1. CsCd4Bi3 [P4/mmm], +1.2% uniaxial strain along [110]: AM05 N(E) within ~0.2 eV of EF 0.186 states/eV per atom